Compound	Space group	Method	Atomic volume [Å^3/atom]
Cu2 O4 Ti1	C2/c	r²SCAN+U+rVV10	11.0